{"formula": "TaMnNi5Rh", "sg": "Pmmm, orthorhombic", "case": "-0.8% uniaxial strain parallel to [010]", "xc": "vdW-DF-C09", "density of states within about 0.2 eV of the Fermi level [states/eV per atom]": 0.814, "spin polarisation near the Fermi level [%]": 2.98, "largest spin moment on one atom [μB]": 3.275}
{"formula": "Nb3MoCo2Cu2", "sg": "P4mm, tetragonal", "xc": "DFT (r2SCAN)", "density of states within about 0.2 eV of the Fermi level [states/eV per atom]": 0.960}